First-principles data

We ran DFT (r2SCAN) on a neutral Hf interstitial in HfZr2 (space group P6/mmm) (36-atom cell) and found that its maximum host-atom displacement is 1.171 Å.